Simulation summary

According to PET-OMAD-S (machine-learned potential), AlB2-type NbB$_2$ (+2.4% biaxial strain in (0001), no Poisson relaxation) has a lowest zone-center optical phonon frequency (negative if imaginary) of 382.9 cm⁻¹.
According to DFT (PBE), Ca$_3$PF$_3$ (Pm-3m) has a lowest zone-center optical phonon frequency (negative if imaginary) of -146.0 cm⁻¹, an average ε$_∞$ of 3.518, a directionally averaged long-wavelength refractive index of 1.876 and an extraordinary minus ordinary refractive index of 0.000.
According to DFT (PBEsol), InGa$_3$Al$_2$P$_6$ (indium gallium aluminum phosphide) (P-4m2) has a lowest zone-center optical phonon frequency (negative if imaginary) of 59.55 cm⁻¹, an average ε$_∞$ of 10.02 and a directionally averaged long-wavelength refractive index of 3.165.
At the DFT (PBEsol) level, ordered Ge$_{0.25}$Si$_{0.75}$C (P3m1) (-1.5% biaxial strain in (0001), no Poisson relaxation) shows a lowest zone-center optical phonon frequency (negative if imaginary) of 145.8 cm⁻¹ and an average ε$_∞$ of 7.291.
According to MACE-MPA-0 (machine-learned potential), Pt$_6$PbSb (platinum lead antimonide) (P4/mmm) has a lowest zone-center optical phonon frequency (negative if imaginary) of 47.76 cm⁻¹.
At the PET-MAD-S 1.6+D3(BJ) (machine-learned potential) level, CdI2-type HfS$_2$ (-3% biaxial strain in (0001), no Poisson relaxation) shows a lowest zone-center optical phonon frequency (negative if imaginary) of 173.5 cm⁻¹.
According to DFT (PBE), TiAgAl intermetallic (P3m1) (remark: doubtful) has a lowest zone-center optical phonon frequency (negative if imaginary) of 51.29 cm⁻¹.
At the DFT (PBE) level, VFe$_2$Al intermetallic (Fm-3m) (-1% biaxial strain parallel to (110)) shows a lowest zone-center optical phonon frequency (negative if imaginary) of 235.9 cm⁻¹.
At the DFT (PBEsol) level, GeSi$_2$ (P3m1) (-0.8% biaxial strain parallel to (11-20)) shows a lowest zone-center optical phonon frequency (negative if imaginary) of 69.89 cm⁻¹.
At the DFT (PBEsol) level, GaAlB$_2$N$_4$ (Cm) (-3% uniaxial strain parallel to [001]) shows a lowest zone-center optical phonon frequency (negative if imaginary) of 189.5 cm⁻¹, an average ε$_∞$ of 5.111 and a directionally averaged long-wavelength refractive index of 2.261.
According to r2SCAN meta-GGA, Al₂ScYO₆ (P3̄m1, no. 164) (on the lattice of YLuAl2O6) has a lowest zone-center optical phonon frequency (negative if imaginary) of 124.0 cm⁻¹.
According to DFT (PBEsol), ZrNbN$_2$ (zirconium niobium nitride) (P-6m2) (+0.5% biaxial strain parallel to (0001)) has a lowest zone-center optical phonon frequency (negative if imaginary) of 161.1 cm⁻¹.